Q: What does PBEsol give for rhombohedral Be2Cd3Se2Te3 (space group R3m, #160)?
A: The electron effective mass is 0.11 m0.

Q: What does r2SCAN give for rhombohedral IrCo2NiAl4 (space group R-3m, #166)?
A: The magnetic moment is 0.22 μ_B/atom.

Task: estimate the PBEsol result for monoclinic Ca2ZnO2I2 (space group C2/m, #12).
Answer: calculated bandgap 3.01 eV

Q: What does r2SCAN give for monoclinic PtNiGe2 (space group Pm, #6) ((100)-plane biaxial strain: +2.4%)?
A: The V/N is 15.2 Å³/atom.

Task: estimate the PET-MAD-S 1.6 (machine-learned potential) result for SbSe2 (space group C2/m) (started as C2) (remark: doubtful: it includes the strain energy of another functional's geometry).
Answer: total-energy difference E − E_C2/m 0.24 meV atom⁻¹

Q: What does r2SCAN give for tetragonal Ti5WMn4 (space group P4/mmm, #123) (under 12 GPa pressure)?
A: The length of lattice vector a is 2.921 Å, the unit-cell edge length c is 15.06 Å, the volumetric mass density is 8.304 g/cm3, the ⟨dNN⟩ is 2.522 Å, the minimum distance from Ti to its nearest neighbors is 2.474 Å and the maximum distance from Ti to its first-shell neighbors is 2.921 Å.

Task: estimate the r2SCAN result for orthorhombic KInS2 (space group Pna21, #33) ((100)-plane biaxial strain: -1%).
Answer: maximum distance from S to its first-shell neighbors 2.495 Å and strain perpendicular to the (100) plane 0.928 %

Q: What does PBEsol give for In3NiAl3Ge2 (space group P-62m)?
A: The bulk modulus B is 77 GPa.

Task: estimate the WC result for cubic K2TaBr6 (space group Fm-3m, #225).
Answer: ν (Hill average) 0.283, longitudinal sound velocity vl (polycrystalline) 2.484 km s⁻¹, speed of sound (shear waves, polycrystal) 1.366 km s⁻¹ and θD from elastic constants 145.3 K

Task: estimate the HSE06 result for orthorhombic InB4N5 (space group Imm2, #44).
Answer: photon energy at which the absorption coefficient reaches 10 μm⁻¹ 5.295 eV, R(589 nm) 14.67 %, RI at 589 nm 2.241, k at 589 nm 0.000, RI at 193 nm 2.428 and k at 193 nm 0.543

Task: estimate the HSE06 result for tetragonal Ga4AlP5 (space group I-4m2, #119) (under 1.5 GPa pressure).
Answer: calculated bandgap 2.25 eV

Q: What does r2SCAN give for Cd4SSe2Te (space group I-42m)?
A: The electron effective mass is 0.10 m0.

Q: What does PBEsol give for tetragonal TaMnIr2 (space group P4/mmm, #123) (120° magnetic spiral)?
A: The max. atomic spin moment ms is 1.838 Bohr magnetons.

Q: What does r2SCAN give for rhombohedral MgMnRu2 (space group R-3m, #166) ((0001)-plane biaxial strain: -1.5%)?
A: The electronic DOS in a window of about ±0.4 eV centered on the Fermi energy is 0.957 states/eV per atom, the max. atomic spin moment ms is 3.082 Bohr magnetons, the strain energy per atom is 7.140 meV atom⁻¹ and the average in-plane stress (tensile positive) is -5.693 GPa.

Q: What does AM05 give for monoclinic Hf2V2C3 (space group C2/m, #12) (remark: doubtful: it includes the strain energy of another functional's geometry)?
A: The enthalpy of formation is -0.79 eV atom⁻¹.

Q: What does MACE-MPA-0 (machine-learned potential) give for trigonal CdHgSSe (space group P3m1, #156) ((0001)-plane biaxial strain: -0.8%)?
A: The strain energy per atom is 0.843 meV atom⁻¹ and the average in-plane stress (tensile positive) is -0.594 GPa.